First-principles data

At the ωB97M-V//ωB97X-D3(BJ) level, the gas-phase dissociative ionization e⁻ + W(CO)5(thf) → W(CO)4(thf)⁺ + CO + 2 e⁻ (thf: tetrahydrofuran) (remark: not checked against measurements; far from the other functionals) shows a 0 K thermochemical threshold energy of 8.33 eV.

According to ωB97M-V//ωB97X-D3(BJ), the gas-phase dissociative ionization e⁻ + As(NH2)(OtBu)2 → As(OtBu)2⁺ + NH2 + 2 e⁻ (remark: not checked against measurements) has a 0 K thermochemical threshold energy of 9.47 eV.

According to r2SCAN-D4//ωB97X-D3(BJ), the gas-phase ion-pair formation e⁻ + LaCp2(SiH3) → LaCp2⁺ + SiH3⁻ + e⁻ (remark: not checked against measurements) has a 0 K thermochemical threshold energy of 5.82 eV.

According to r2SCAN-D4//ωB97X-D3(BJ), the gas-phase dissociative ionization e⁻ + Sn(OH)(iPr-amd) → Sn(OH) + iPr-amd⁺ (rearranged) + 2 e⁻ (iPr-amd: N,N'-diisopropylacetamidinato) (remark: not checked against measurements) has a 0 K thermochemical threshold energy of 9.14 eV.

At the ωB97M-V//ωB97X-D3(BJ) level, the gas-phase dissociative ionization e⁻ + Se(NEt2)(OH) → Se(OH) + NEt2⁺ (rearranged) + 2 e⁻ (remark: not checked against measurements) shows a 0 K thermochemical threshold energy of 7.28 eV.

At the r2SCAN-D4//ωB97X-D3(BJ) level, loss of neutral TeH on electron ionization of gaseous TeH(NiPr2) to leave a rearranged NiPr2⁺ cation and 2 free electrons (remark: not checked against measurements) shows a 0 K thermochemical threshold energy of 6.11 eV.

According to r2SCAN-D4//ωB97X-D3(BJ), the gas-phase ion-pair formation e⁻ + YH(OiPr)2 → YH(OiPr)⁺ + OiPr⁻ + e⁻ (remark: not checked against measurements) has a 0 K thermochemical threshold energy of 8.71 eV.

At the CCSD(T)//ωB97X-D3(BJ) level, the gas-phase dissociative electron attachment e⁻ + SbCl2(OSiMe3) → SbCl(OSiMe3)⁻ + Cl (remark: not checked against measurements) shows a 0 K thermochemical threshold energy of 1.95 eV.

At the ωB97M-V//ωB97X-D3(BJ) level, the gas-phase ion-pair formation e⁻ + Ti(NMe2)(OH) → Ti(OH)⁻ + NMe2⁺ (rearranged) + e⁻ (remark: not checked against measurements) shows a 0 K thermochemical threshold energy of 8.49 eV.

According to CCSD(T)//ωB97X-D3(BJ), the gas-phase dissociative electron attachment e⁻ + Ni(EtCp)H → NiH + EtCp⁻ (remark: not checked against measurements) has a 0 K thermochemical threshold energy of 1.42 eV.

At the CCSD(T)//ωB97X-D3(BJ) level, the gas-phase dissociative electron attachment e⁻ + PGMEA → CH3CHOC(O)CH3⁻ + CH2OMe (parent molecule: 1-methoxy-2-propyl acetate) (remark: not checked against measurements) shows a 0 K thermochemical threshold energy of 3.21 eV.

According to B2GP-PLYP-D3(BJ)//ωB97X-D3(BJ), the gas-phase dissociative electron attachment e⁻ + SnMe3(NiPr2) → SnMe3 + NiPr2⁻ (remark: not checked against measurements) has a 0 K thermochemical threshold energy of 1.99 eV.